r2SCAN meta-GGA run on Lu2O3 (R-3c), (01-12) surface finished: surface energy = 1.34 J/m^2
DD-r2SCANH with spin-orbit coupling run on niobium oxide trifluoride (Cc, #9) finished: DD-r²SCANH direct–fundamental gap difference Eg,dir − Eg = 0.13 eV
r2SCAN meta-GGA run on MgCu2Ge (Pnma, #62) finished: net magnetic moment μ = 0.00 μ_B/atom
r2SCAN meta-GGA run on ordered Ga0.25Al0.75N (Pmn2_1, #31), (110) surface plane finished: surface energy = 2.34 J/m^2
r2SCAN meta-GGA run on NiIr3Ge4 (Pm) finished: frequency increase Δω of the highest Raman mode on a linear contraction of 1% = 12.1 cm^-1
r2SCAN meta-GGA run on Mg2AlSiB4 (P-6m2, #187) finished: G = 105 GPa, modulus of elasticity = 252 GPa
r2SCAN meta-GGA run on SrTi2SnO6 (Fm-3m) finished: average volume per atom = 12.0 Å³ per atom
r2SCAN meta-GGA run on Cs2NaGaOS2 (P2_1/c, #14), (110) surface plane finished: valence band maximum below the vacuum level = 4.02 eV